Formula & Space group & Method & Calculated band gap [eV] \\
\hline
CaGd₄O₇ & P1̄ & HSE06 & 5.30 \\
monoclinic lithium stannate & C2/c & HSE06 & 5.19 \\
Sr₈Ga₈O₁₉ & Cm & HSE06 & 3.25 \\
Y₂RhSi & Amm2 & r²SCAN & 0.00 \\